Computed values

AM05 gives TiMnIr8 (P4/m) (remark: doubtful: it includes the strain energy of another functional's geometry) an energy of mixing from MnIr4 and TiIr4 in the I4/m structure of -10.01 meV/atom.